First-principles data

formula & system & functional & remark & magnesium-25 quadrupole coupling constant eQV_zz/h [MHz] & integrated spin magnetization in the atom's Voronoi volume [electrons] \\
\hline
MgO & sodium–sodium defect pair (Na_Mg–Na_Mg), charge -1, spin 1/2, about C2v symmetry, nucleus: Mg with 6 O at 2.07 to 2.19 Å, 4.49 Å from the atom with the most spin, mean of 2 alike & DD-PBE0 on HSE06 geometries & HSE06, which gave the structure, may spread the hole too far & 3.50 & 0.001 \\